First-principles data

At the r2SCAN+D3(BJ) level, the point defect Se(O) (2-fold site) in CuSO3 (space group C2/m) (1 of 18 replaced) shows a net magnetic moment of the simulation cell (spin only) of 0.000 μB and a max. atomic spin moment m_s of 0.621 μB.
At the r²SCAN level, the point defect Bi(Se) in Cu2ZnSnSe4 (space group I-42m) (1 of 16 replaced) shows a calculated HOMO-LUMO energy gap ΔE_HL of 0.000 eV.
According to mBEEF, a neutral O interstitial in MgAgSe2O6 (space group C2/m) (30-atom cell) has a density of states within about 0.4 eV of the Fermi energy of 0.199 states/eV per atom.
At the HSE level, the point defect Si(Ti) in MoSi2-type Ti2Pd (1 of 18 replaced) shows a substitution energy E_sub of -0.5 eV.
According to HSE, the point defect Mg(Pd)^0 in Mg3Pd (space group P6_3cm) (24-atom host supercell) has a density of states within about 0.4 eV of the Fermi energy of 0.347 states/eV per atom.
At the PET-OMat-S (machine-learned potential) level, TiNb7Al4C4 (space group P3m1) shows a G_Hill of 101.2 GPa, an isotropic Young's modulus in the Voigt–Reuss–Hill (VRH) scheme of 249.9 GPa, an elastic stiffness c11 of 281.5 GPa, an elastic stiffness c12 of 72.94 GPa, an elastic stiffness c13 of 112.5 GPa and an elastic stiffness c33 of 259.0 GPa.
At the r2SCAN+D3(BJ)-ATM+SOC level, the point defect Se(S) in a sheet of YSI (1 of 12 replaced) (remark: doubtful: it includes the strain energy of another functional's geometry) shows a substitution energy E_sub of 0.6 eV.
According to DD-RSH-CAM, the point defect B(C) in CsAuC2 (space group P4/mmm) (1 of 32 replaced) has a net magnetic moment of the simulation cell (spin only) of 1 μB and a max. atomic spin moment m_s of 0.281 μB.
According to PBEsol+SOC, U2OsAl3 (space group P63/mmc) has a magnetic moment of 0.6 μB/atom.
At the r²SCAN level, the point defect Zn(Pt) (site 3 of 5) in Mg3Pt12Bi (space group P4/mmm) (1 of 24 replaced) shows a substitution energy E_sub of -0.6 eV.
According to HSE, the point defect Cd(Sc) in Ba2ScAgO4 (space group P4/mmm) (1 of 4 replaced) (remark: doubtful: it includes the strain energy of another functional's geometry) has a substitution energy E_sub of 9.1 eV.
According to r²SCAN, the point defect Co(Pt) in Cr3Si-type V3Pt (1 of 8 replaced) has a density of states within about 0.4 eV of the Fermi energy of 1.153 states/eV per atom.